M11-L run on Mg4La2PtCu [Amm2, no. 38], v_{La}^× center (next to 10 Mg and 3 Pt), 32 atoms/cell finished: DOS near EF (about ±0.4 eV) = 0.495 states/eV per atom
PBEsol run on Fe3Al [I4/mmm], Ge substituting for Al, 1 in 8 finished: DOS near EF (about ±0.4 eV) = 1.000 states/eV per atom, spin polarization P close to the Fermi level = -22.71 %, net magnetic moment of the simulation cell (spin only) = 45.14 μB, largest local spin magnetic moment μ_spin = 2.395 μB
BLYP run on ZrNbCo4 [F-43m] finished: DOS near EF (about ±0.4 eV) = 1.356 states/eV per atom
r2SCAN+SOC run on CuAu3In8 [P422, no. 89] finished: DOS near EF (about ±0.4 eV) = 0.332 states/eV per atom
HSE06 run on Cu3Sn [P63/mmc], Re substituting for Sn, 1 in 6 finished: DOS near EF (about ±0.4 eV) = 0.295 states/eV per atom
r²SCAN run on Hf5Te4 [I4/m, no. 87], Mo_{Hf} center (12-fold site), 6.67% Mo-doped finished: DOS near EF (about ±0.4 eV) = 0.476 states/eV per atom
r²SCAN run on Sr2AgCu3Sb4 [P-4m2, no. 115] finished: DOS near EF (about ±0.4 eV) = 0.294 states/eV per atom
HSE06 run on Nb2Mo2AlC3 [P63/mmc], W substituting for Mo, 25% W finished: DOS near EF (about ±0.4 eV) = 0.357 states/eV per atom
LDA run on BaCu2InS4 [I-42m, no. 121] (remark: doubtful: the average over energy may be far from the value at the Fermi level itself, and can even change the other way) finished: DOS near EF (about ±0.4 eV) = 0.353 states/eV per atom
HSE06 run on CaZnSi [P6_3/mmc, no. 194], Sn_{Si} center, 12.5% Sn-doped finished: DOS near EF (about ±0.4 eV) = 0.181 states/eV per atom
rev-vdW-DF2 run on PdNb2Se6 [C2/m, no. 12] finished: DOS near EF (about ±0.4 eV) = 0.237 states/eV per atom
optB86b-vdW run on Au12AgZn3 [P4/mmm], neutral Zn-on-Au antisite (site 5 of 5), 32-atom cell finished: DOS near EF (about ±0.4 eV) = 0.299 states/eV per atom